Calculated properties

Task: estimate the r2SCAN on HSE06 geometries result for a N_O center in bixbyite yttrium(III) oxide (charge +2, spin 1/2, about C1 symmetry, nucleus: Y with 6 O at 2.16 to 2.56 Å, 3.43 Å from the atom with the most spin, mean of 2 alike) (remark: the isotropic part lacks core polarization).
Answer: isotropic hyperfine constant a of yttrium-89 -5.40 MHz and axial component b of the ⁸⁹Y hyperfine tensor (where A∥ = a + 2b) -0.90 MHz